{"compound": "gallium antimonide (GaSb)", "space_group": "F-43m", "system": "Zn_i at the Ga-terminated core of the 90° Shockley partial, Burgers vector 1/6⟨112⟩, line along ⟨110⟩, glide plane (111), core structure: glide set, with the double-period reconstruction, one defect per 17.3 Å of line", "method": "r²SCAN", "shortest interatomic distance to Zn at the core in charge state 0 [Å]": 2.64, "net atomic charge of Zn at the dislocation core from Löwdin population analysis, charge state 0 [e]": 1.17, "distance of the lowest-energy site from the dislocation core centre, charge state 0 [Å]": 3.4, "excess Voronoi volume of its most stable site in the clean dislocation core, for charge state 0 [%]": 2.7}